First-principles data

- As1 Ir1 Se1 (space group Pbca): r2SCAN meta-GGA number of electrons in occupied 5d states per Ir atom 7.9, occupied Ir 5d band centre relative to the VBM -2.72 eV, number of electrons in occupied 4s states per As atom 1.7, occupied As 4s band centre relative to the VBM -11.08 eV, number of electrons in occupied 4p states per As atom 3.3, occupied As 4p band centre relative to the VBM -3.78 eV
- SrSc2In3 (space group P4/mmm): r2SCAN meta-GGA number of electrons in occupied 3d states per Sc atom 1.8, occupied Sc 3d band center relative to the Fermi level -1.70 eV, number of electrons in occupied 5s states per In atom 1.3, occupied In 5s band center relative to the Fermi level -5.72 eV, number of electrons in occupied 5p states per In atom 2.5, occupied In 5p band center relative to the Fermi level -2.24 eV
- C8H6Br2N2S (space group Pca21): r2SCAN+rVV10 number of electrons in occupied 3p states per S atom 3.5, occupied S 3p band centre relative to the VBM -3.63 eV, number of electrons in occupied 4p states per Br atom 5.1, occupied Br 4p band centre relative to the VBM -2.00 eV
- As2 Fe1 O8 Y1 (space group I-4m2): r2SCAN+U number of electrons in occupied 4d states per Y atom 1.1, occupied Y 4d band centre relative to the VBM -2.80 eV, number of electrons in occupied 3d states per Fe atom 5.6, occupied Fe 3d band centre relative to the VBM -6.12 eV, number of electrons in occupied 4s states per As atom 0.5, occupied As 4s band centre relative to the VBM -8.14 eV
- C12H10Cl2N2O6 (space group P-1): r2SCAN+rVV10 number of electrons in occupied 2p states per C atom 2.4, occupied C 2p band centre relative to the VBM -5.31 eV, number of electrons in occupied 1s states per H atom 0.6, occupied H 1s band centre relative to the VBM -6.03 eV, number of electrons in occupied 2p states per O atom 4.7, occupied O 2p band centre relative to the VBM -3.39 eV
- Mo4 V5 W1 (space group P4/mmm): r2SCAN meta-GGA number of electrons in occupied 3d states per V atom 3.9, occupied V 3d band center relative to the Fermi level -1.60 eV, number of electrons in occupied 5d states per W atom 5.0, occupied W 5d band center relative to the Fermi level -2.23 eV, number of electrons in occupied 4d states per Mo atom 5.4, occupied Mo 4d band center relative to the Fermi level -2.13 eV
- Ga4 Ru1 Y1 (space group Pmma): r2SCAN meta-GGA number of electrons in occupied 4p states per Ga atom 2.0, occupied Ga 4p band center relative to the Fermi level -3.44 eV
- C4H12N4O6 (space group C2/c): r2SCAN+rVV10 number of electrons in occupied 2p states per C atom 2.9, occupied C 2p band centre relative to the VBM -5.14 eV, number of electrons in occupied 1s states per H atom 0.6, occupied H 1s band centre relative to the VBM -5.77 eV, number of electrons in occupied 2p states per O atom 4.5, occupied O 2p band centre relative to the VBM -2.87 eV
- sodium orthoborate (Na3BO3) (space group P21/c): r2SCAN meta-GGA number of electrons in occupied 2p states per B atom 1.1, occupied B 2p band centre relative to the VBM -3.96 eV, number of electrons in occupied 2p states per O atom 5.1, occupied O 2p band centre relative to the VBM -2.26 eV
- GdZn3N3 (space group P63/mmc): r2SCAN meta-GGA number of electrons in occupied 2p states per N atom 4.6, occupied N 2p band centre relative to the VBM -3.09 eV
- SrRh4Ga6 (space group P-6m2): r2SCAN meta-GGA number of electrons in occupied 4d states per Rh atom 8.5, occupied Rh 4d band center relative to the Fermi level -2.44 eV, number of electrons in occupied 4s states per Ga atom 1.1, occupied Ga 4s band center relative to the Fermi level -6.51 eV, number of electrons in occupied 4p states per Ga atom 2.0, occupied Ga 4p band center relative to the Fermi level -3.51 eV
- Hf1 Mn1 Ti1 (space group Amm2): r2SCAN meta-GGA number of electrons in occupied 5d states per Hf atom 3.1, occupied Hf 5d band center relative to the Fermi level -1.44 eV, number of electrons in occupied 3d states per Ti atom 3.0, occupied Ti 3d band center relative to the Fermi level -1.17 eV, number of electrons in occupied 3d states per Mn atom 5.7, occupied Mn 3d band center relative to the Fermi level -2.53 eV
- Ba1 Bi3 (space group C2/m): r2SCAN+rVV10 number of electrons in occupied 5p states per Ba atom 6.0, occupied Ba 5p band center relative to the Fermi level -14.02 eV, number of electrons in occupied 6s states per Bi atom 1.8, occupied Bi 6s band center relative to the Fermi level -10.80 eV, number of electrons in occupied 6p states per Bi atom 3.5, occupied Bi 6p band center relative to the Fermi level -2.38 eV
- Cr1 Ga3 Ge2 Y3 (space group P-62m): r2SCAN meta-GGA number of electrons in occupied 4p states per Ga atom 2.2, occupied Ga 4p band center relative to the Fermi level -3.22 eV, number of electrons in occupied 4s states per Ge atom 1.3, occupied Ge 4s band center relative to the Fermi level -8.94 eV, number of electrons in occupied 4p states per Ge atom 3.0, occupied Ge 4p band center relative to the Fermi level -2.91 eV
- Al4 Gd4 O11 (space group P1): r2SCAN meta-GGA number of electrons in occupied 5d states per Gd atom 1.3, occupied Gd 5d band centre relative to the VBM -5.70 eV, number of electrons in occupied 4f states per Gd atom 7.1, occupied Gd 4f band centre relative to the VBM -5.71 eV, number of electrons in occupied 3p states per Al atom 0.8, occupied Al 3p band centre relative to the VBM -6.48 eV
- Au1 F1 Ni1 (space group Pmn21): r2SCAN meta-GGA number of electrons in occupied 3d states per Ni atom 8.4, occupied Ni 3d band center relative to the Fermi level -2.73 eV, number of electrons in occupied 5d states per Au atom 9.7, occupied Au 5d band center relative to the Fermi level -4.43 eV, number of electrons in occupied 2p states per F atom 5.7, occupied F 2p band center relative to the Fermi level -6.64 eV
- Ba4In2O (space group P21/m): r2SCAN meta-GGA number of electrons in occupied 2p states per O atom 5.2, occupied O 2p band center relative to the Fermi level -3.87 eV
- Se1 Te3 Ti2 (space group Pm): r2SCAN+rVV10 number of electrons in occupied 4p states per Se atom 4.5, occupied Se 4p band center relative to the Fermi level -3.40 eV
- Ir3 Mn1 (space group Pm-3m): r2SCAN meta-GGA number of electrons in occupied 3d states per Mn atom 5.6, occupied Mn 3d band center relative to the Fermi level -2.80 eV, number of electrons in occupied 5d states per Ir atom 7.9, occupied Ir 5d band center relative to the Fermi level -3.49 eV
- Rb3 Te8 Th1 Y3 (space group R-3m): r2SCAN+rVV10 number of electrons in occupied 5s states per Te atom 1.7, occupied Te 5s band centre relative to the VBM -9.94 eV, number of electrons in occupied 5p states per Te atom 4.7, occupied Te 5p band centre relative to the VBM -1.56 eV
- Al2 Ca1 Si2 Sr1 (space group P-3m1): r2SCAN meta-GGA number of electrons in occupied 3p states per Al atom 2.6, occupied Al 3p band center relative to the Fermi level -3.29 eV, number of electrons in occupied 3p states per Si atom 3.5, occupied Si 3p band center relative to the Fermi level -3.14 eV
- C12H10BrNO (space group P-1): r2SCAN+rVV10 number of electrons in occupied 2p states per N atom 3.5, occupied N 2p band centre relative to the VBM -3.28 eV, number of electrons in occupied 4p states per Br atom 5.1, occupied Br 4p band centre relative to the VBM -1.54 eV
- CaTe2 (space group I4/mcm): r2SCAN+rVV10 number of electrons in occupied 5s states per Te atom 1.9, occupied Te 5s band centre relative to the VBM -11.67 eV, number of electrons in occupied 5p states per Te atom 4.7, occupied Te 5p band centre relative to the VBM -3.22 eV
- Fe4Ni5Pt4 (space group I4/m): r2SCAN meta-GGA number of electrons in occupied 3d states per Fe atom 6.5, occupied Fe 3d band center relative to the Fermi level -3.78 eV, number of electrons in occupied 3d states per Ni atom 8.8, occupied Ni 3d band center relative to the Fermi level -2.29 eV, number of electrons in occupied 5d states per Pt atom 9.0, occupied Pt 5d band center relative to the Fermi level -3.87 eV
- B1 Pt1 Rh3 (space group C2/m): r2SCAN meta-GGA number of electrons in occupied 4d states per Rh atom 8.2, occupied Rh 4d band center relative to the Fermi level -2.94 eV, number of electrons in occupied 5d states per Pt atom 8.9, occupied Pt 5d band center relative to the Fermi level -3.45 eV, number of electrons in occupied 2p states per B atom 2.3, occupied B 2p band center relative to the Fermi level -5.10 eV
- VTe4O12 (space group P1): r2SCAN meta-GGA number of electrons in occupied 2p states per O atom 4.9, occupied O 2p band centre relative to the VBM -3.89 eV
- Co7 Fe1 (space group Cmmm): r2SCAN meta-GGA number of electrons in occupied 3d states per Fe atom 6.7, occupied Fe 3d band center relative to the Fermi level -3.11 eV, number of electrons in occupied 3d states per Co atom 7.8, occupied Co 3d band center relative to the Fermi level -2.86 eV
- Y6MgZn2 (space group Immm): r2SCAN meta-GGA number of electrons in occupied 4d states per Y atom 2.2, occupied Y 4d band center relative to the Fermi level -1.02 eV, number of electrons in occupied 3d states per Zn atom 9.9, occupied Zn 3d band center relative to the Fermi level -7.16 eV
- Br3 Rb1 V1 (space group P-3c1): r2SCAN+U+rVV10 number of electrons in occupied 4p states per Rb atom 6.0, occupied Rb 4p band centre relative to the VBM -10.80 eV, number of electrons in occupied 3d states per V atom 3.7, occupied V 3d band centre relative to the VBM -0.92 eV, number of electrons in occupied 4p states per Br atom 5.6, occupied Br 4p band centre relative to the VBM -2.96 eV
- Mo3 Si2 V3 (space group Pmm2): r2SCAN meta-GGA number of electrons in occupied 3d states per V atom 4.0, occupied V 3d band center relative to the Fermi level -1.82 eV, number of electrons in occupied 4d states per Mo atom 5.4, occupied Mo 4d band center relative to the Fermi level -2.79 eV, number of electrons in occupied 3p states per Si atom 3.0, occupied Si 3p band center relative to the Fermi level -3.95 eV
- C1 La8 N3 (space group C2/m): r2SCAN+rVV10 number of electrons in occupied 2p states per N atom 3.8, occupied N 2p band center relative to the Fermi level -3.30 eV
- Cu5O2(AsO4)2 (space group P-1): r2SCAN meta-GGA number of electrons in occupied 3d states per Cu atom 9.2, occupied Cu 3d band centre relative to the VBM -2.35 eV, number of electrons in occupied 4s states per As atom 0.5, occupied As 4s band centre relative to the VBM -10.29 eV, number of electrons in occupied 4p states per As atom 1.2, occupied As 4p band centre relative to the VBM -6.42 eV